Calculated properties

1. Ni5CuIn4 (space group P4/mmm): revTPSS N(E) within ~0.2 eV of EF 0.492 states/eV per atom
2. Pd3S (space group Cmcm), biaxially strained by +2% in the (010) plane: r²SCAN-L N(E) within ~0.2 eV of EF 0.436 states/eV per atom
3. Fe6AlGe (space group P4/mmm): r²SCAN N(E) within ~0.2 eV of EF 0.428 states/eV per atom, spin polarisation of the electronic states near the Fermi level 11.01 %, largest on-site spin moment 2.641 μ_B
4. NpFe2Ge2 (space group I4/mmm): LDA N(E) within ~0.2 eV of EF 2.462 states/eV per atom, spin polarisation of the electronic states near the Fermi level 74.27 %, largest on-site spin moment 3.236 μ_B
5. Lu3RuGa2Zn3 (space group P-62m): r²SCAN+SOC N(E) within ~0.2 eV of EF 0.804 states/eV per atom
6. UCo4Sn (space group F-43m), uniaxially strained by +1.5% along [111]: GGA-PBEsol N(E) within ~0.2 eV of EF 1.263 states/eV per atom, strain energy Es 1.861 meV/atom, σ_uniaxial (tensile > 0) 2.907 GPa
7. YFeC2 (space group Amm2): GGA-PBEsol N(E) within ~0.2 eV of EF 0.581 states/eV per atom, Fermi velocity averaged over the Fermi surface 2.058 10⁵ m/s, spin polarisation of the electronic states near the Fermi level -21.43 %, Voigt–Reuss–Hill shear modulus 85.96 GPa, VRH Young's modulus 222.0 GPa, largest on-site spin moment 0.692 μ_B
8. Zr2AgAuZn4 (space group Amm2): r²SCAN N(E) within ~0.2 eV of EF 0.446 states/eV per atom